Computed values

Compound; Space group; System; Theory; Result
LiBaYTe3; No. 63; -; r²SCAN+rVV10 shifted to the HSE06 gap; "calculated blueshift of the absorption onset from the bandgap 0.65 eV; absorption threshold for vertical transitions at α = 10 μm⁻¹ 3.00 eV; linear absorption coefficient (direct transitions, 589 nm) 0.091 per μm; photovoltaic efficiency limit of a 0.5 μm film from direct optical transitions 12.6 %"
K2Zn3O4; C2/c; -; DFT-r2SCAN; "Vzz(K) -2.82 ×10²¹ V/m²; K quadrupolar asymmetry parameter ηQ 0.71; K quadrupolar coupling magnitude 4.11 MHz; frequency of the uppermost K NQR line 2.22 MHz"
K3CaMg2H9; P-3m1; -; r²SCAN shifted to the HSE06 gap; "absorption threshold for vertical transitions at α = 1 μm⁻¹ 4.61 eV; calculated blueshift of the absorption onset from the bandgap 0.28 eV; absorption threshold for vertical transitions at α = 10 μm⁻¹ 5.33 eV; linear absorption coefficient (direct transitions, 589 nm) 0.00 per μm; photovoltaic efficiency limit of a 0.5 μm film from direct optical transitions 0.0 %"
Mn2FeAlO6; P1; -; r²SCAN+U; "me* (19° from [011]) 1.1 m_e; effective electron mass at 16° to the a* axis 2.0 m_e; me* (14° from [01−1]) 4.1 m_e"
Zr6RhP2; No. 189; -; DFT-r2SCAN; "Zr-4d N(EF) per eV per Zr atom 1.11; Rh-4d N(EF) per eV per Rh atom 0.37; P-3p N(EF) per eV per P atom 0.094"
Li2Tl2USe4; No. 12; -; r²SCAN+rVV10; "ΔE_hull 0.0 meV atom⁻¹; energy of cohesion 3.92 eV per atom; volumetric mass density 7.00 g cm⁻³; heat of formation with spin-orbit effects included -1.135 eV per atom"
CsCl-type NdCd; -; -; DFT-r2SCAN; D(EF) 0.92 per eV per atom
Ti8Ni3Pd; No. 123; -; DFT-r2SCAN; "stiffness matrix element C11 247 GPa; stiffness matrix element C12 89.8 GPa; stiffness matrix element C13 129 GPa; stiffness matrix element C33 178 GPa; stiffness matrix element C44 80.0 GPa; stiffness matrix element C66 59.9 GPa"
TaCoRuAl; No. 216; -; DFT-r2SCAN; largest spin magnetic moment in an atom-centered sphere 1.35 μB
AgZn2F5; No. 63; -; DFT-r2SCAN; "mean Bader charge on silver atoms 0.80 e; mean Bader charge on zinc atoms 1.52 e; mean Bader charge on fluorine atoms -0.77 e"
MoGa; P4/nmm; -; DFT-r2SCAN; compression modulus 182 GPa
C12H32Cl2CuN4O8; No. 2; -; r²SCAN+rVV10; "dNN(N–H) 1.02 angstrom; dNN(H–C) 1.09 angstrom; dNN(O–Cl) 1.45 angstrom; dNN(N–C) 1.48 angstrom; dNN(N–Cu) 1.99 angstrom"
HfRu6Ga5; No. 65; -; DFT-r2SCAN; "Re(ε) at 633 nm 6.3; imaginary part of the dielectric function at 633 nm 9.3"
Ba3LaIrO6; No. 167; -; r²SCAN+SOC; SOC-corrected r2SCAN band gap 1.75 eV
ErCd3; No. 63; -; DFT-r2SCAN; "Re(ε) at 633 nm -8.1; imaginary part of the dielectric function at 633 nm 16"
Y3Si5ON9; No. 57; -; DFT-r2SCAN; "Vzz(O) 3.65 ×10²¹ V/m²; O quadrupolar asymmetry parameter ηQ 0.30; O quadrupolar coupling magnitude 2.26 MHz; frequency of the uppermost O NQR line 0.666 MHz"
Ag2SiTe3; No. 44; -; r²SCAN+rVV10; "interband contribution to ε2 at 3 eV 7.6; interband contribution to ε2 at 5 eV 9.5"
TeOF2; No. 4; -; DFT-r2SCAN; "shear elastic modulus 13.8 GPa; Young's modulus 34.0 GPa; Poisson's ratio σ 0.23; volumetric mass density 4.91 g cm⁻³; modulus of hydrostatic compression 20.7 GPa; universal elastic anisotropy index 4.0"
Pb2AuI7; No. 2; -; r²SCAN+rVV10; "stiffness matrix element C45 1.7 GPa; stiffness matrix element C46 -2.2 GPa; stiffness matrix element C56 -1.8 GPa"
MgGe(PO4)2; C2/m; -; DFT-r2SCAN; "dNN(P–O) 1.48 angstrom; dNN(Ge–O) 1.83 angstrom; dNN(Mg–O) 1.97 angstrom"
ZnNiCr4S8; F-43m; -; DFT-r2SCAN; effective mass of electrons 3.30 m_e
LaYO3; No. 11; -; DFT-r2SCAN; "stiffness matrix element C11 148 GPa; stiffness matrix element C12 56.5 GPa; stiffness matrix element C13 41.9 GPa; stiffness matrix element C22 156 GPa; stiffness matrix element C23 70.4 GPa; stiffness matrix element C33 152 GPa"
SrPd2Ga2; No. 129; -; DFT-r2SCAN; "C_abs/V of a small sphere in water (400–700 nm) 35 μm²/μm³; C_abs/V of a small sphere in water (700–1350 nm) 3.6 μm²/μm³"
Rb2CdSnO4; I-4; 119Sn Mössbauer spectrum; DFT-r2SCAN; "tin isomer shift referenced to SnO2 or CaSnO3 0.61 mm/s; ΔEQ(Sn) -0.49 mm/s; Vzz(Sn) 5.95 ×10²¹ V/m²; Sn quadrupolar asymmetry parameter ηQ 0.00"